Simulation summary

According to r²SCAN molecular dynamics, the recoil ejection of As from the surface of (110) face of GaAs with no adsorbed species (one trajectory, outermost As atom with 3 As-Ga bonds to the surface given 10.06 eV at 50° from the outward surface normal, random unshadowed azimuth, cell area 1.35 nm², T = 0 K) has a magnetisation integrated within the As's atomic spheres at t = 139.68 fs of 1.18 Bohr magnetons and a magnetisation integrated within the As's atomic spheres at t = 175.7 fs of 1.24 Bohr magnetons.